Calculated properties

Calculations on the (Al_{Zn}–O_{i}) defect complex in IGZO in P2/m, monoclinic (Ga and Zn ordered in rows, charge 0, spin 1/2, about C1 symmetry, nucleus: Al with 5 O at 1.79 to 1.87 Å, part of the defect, 1.79 Å from the atom with the most spin) with HSE (remark: this charge is never the stable one; the isotropic part lacks core polarization) yield a principal ²⁷Al hyperfine value (smallest in size) of -27.4 MHz, a principal ²⁷Al hyperfine value (middle in size) of -29.0 MHz and a principal ²⁷Al hyperfine value (largest in size) of -30.9 MHz.
Calculations on the (C_{O}–Sn_{Si}) defect complex in alpha-quartz silica (charge +1, spin 1/2, about C1 symmetry, nucleus: Si with 4 O at 1.60 to 1.68 Å, 2.87 Å from the atom with the most spin) with r²SCAN on HSE06 geometries (remark: this charge is never the stable one) yield a net spin on the atom (in its Voronoi cell) of 0.011 electrons.